{"compound": "Y6Ir5Al7", "space_group": "P6_3/mcm", "method": "r2SCAN", "unscreened free-carrier plasma energy ħω_p [eV]": 1.70, "minimum principal-axis bare plasma energy ħω_p,min [eV]": 1.51, "lowest-energy plasmon [eV]": 16.45, "solar absorptance of an opaque sample [%]": 47, "T_lum (film thickness 10 nm) [%]": 25, "hyperbolic window width [eV]": 0.00}
{"compound": "Y2PdPt5", "space_group": "Pbam", "method": "r2SCAN", "unscreened free-carrier plasma energy ħω_p [eV]": 4.31, "minimum principal-axis bare plasma energy ħω_p,min [eV]": 4.10, "lowest-energy plasmon [eV]": 12.86, "solar absorptance of an opaque sample [%]": 45, "T_lum (film thickness 10 nm) [%]": 13, "hyperbolic window width [eV]": 0.00}